DFT results

Formula  Space group  experimental value  Method  Remark  Result
tetragonal BYF  P4/mmm  BaY2F8 (C2/m): Debye temperature 389 K (calorimetric, from specific heat at 1.5-25 K)  r2SCAN  -  highest phonon frequency 460 cm-1; mean phonon frequency 245 cm-1; Debye temperature of the mean phonon frequency 470 K; widest phonon gap 0 cm-1; zero point energy 45.6 meV/atom; isochoric specific heat at 298 K 0.515 J/(g K)
double perovskite PtMgLa$_{2}$O$_{6}$  -  -  r2SCAN  -  highest phonon frequency 682 cm-1; highest longitudinal phonon frequency at gamma 676 cm-1; mean phonon frequency 327 cm-1; Debye temperature of the mean phonon frequency 627 K; widest phonon gap 55 cm-1; zero point energy 60.8 meV/atom
rhombohedral Bi$_{3}$CaO$_{6}$  R$\bar{3}$  -  r2SCAN  has imaginary modes; may be too low, without LO-TO splitting  highest phonon frequency 529 cm-1
orthorhombic RuTi$_{3}$O$_{8}$  Immm  -  r2SCAN  has imaginary modes; may be too low, without LO-TO splitting  highest phonon frequency 808 cm-1
triclinic Ge$_{2}$B$_{2}$O$_{5}$  P1  -  r2SCAN  -  highest phonon frequency 1418 cm-1; highest longitudinal phonon frequency at gamma 1418 cm-1; mean phonon frequency 522 cm-1; Debye temperature of the mean phonon frequency 1001 K; widest phonon gap 130 cm-1; zero point energy 97.1 meV/atom
triclinic Lu$_{2}$CoS$_{2}$O$_{14}$Te$_{2}$  P$\bar{1}$  -  r2SCAN+U  -  highest phonon frequency 1209 cm-1; highest longitudinal phonon frequency at gamma 1208 cm-1; mean phonon frequency 426 cm-1; Debye temperature of the mean phonon frequency 817 K; widest phonon gap 215 cm-1; zero point energy 79.2 meV/atom
triclinic C$_{10}$H$_{14}$B$_{2}$Cl$_{4}$MnN$_{2}$O$_{4}$  P$\bar{1}$  -  r2SCAN+rVV10  -  highest phonon frequency 3462 cm-1; mean phonon frequency 1031 cm-1; Debye temperature of the mean phonon frequency 1978 K; widest phonon gap 1514 cm-1; zero point energy 191.8 meV/atom; isochoric specific heat at 298 K 0.902 J/(g K)
Fe9Co7  Pm-3m  -  r2SCAN  -  highest phonon frequency 323 cm-1; mean phonon frequency 235 cm-1; Debye temperature of the mean phonon frequency 451 K; widest phonon gap 0 cm-1; zero point energy 43.8 meV/atom; isochoric specific heat at 298 K 0.390 J/(g K)